Simulation summary

Calculations on an ordered monolayer of the sulfonic acid C8H18O3S (R-SO3H → RSO3* + H*, R = octyl, H* on a surface anion) on bare (10-10) surface of GaN (molecular coverage 4.06 nm⁻², 2 per periodic cell) with rev-vdW-DF2 yield a number of gauche bonds in the tails of 0 per cell, a mean number of bonds to the surface of 1.5 per molecule and a mean bond length from the molecule's O to the surface's Ga of 1.98 Å.
With rev-vdW-DF2, we obtain for an ordered monolayer of the phosphonic acid C8H19O3P (R-PO(OH)2 → RPO3H* + H*, R = octyl, H* on a surface anion) on bare MgO(100) (3.25 molecules per nm², 2 per cell) a number of gauche bonds in the tails of 0 per cell, a mean number of bonds to the surface of 2 per molecule and a mean bond length from the molecule's O to the surface's Mg of 2.05 Å.
With rev-vdW-DF2, we obtain for an ordered monolayer of the phosphonic acid C4H11O3P (R-PO(OH)2 → RPO3* + H2, R = butyl) on bare Ag(111) substrate (molecular coverage 3.97 nm⁻², 2 per periodic cell) a number of gauche bonds in the tails of 0 per cell, a mean number of bonds to the surface of 5 per molecule and a mean bond length from the molecule's O to the surface's Ag of 2.32 Å.
Calculations on an ordered monolayer of the alkyne C12H5F17 (R-C≡CH → RCC* + ½ H2, R = 1H,1H,2H,2H-perfluorodecyl) on bare Rh(111) substrate (molecular coverage 2.68 nm⁻², 1 per periodic cell) with rev-vdW-DF2 yield a number of gauche bonds in the tails of 0 per cell, a mean number of bonds to the surface of 6 per molecule and a mean bond length from the molecule's C to the surface's Rh of 2.17 Å.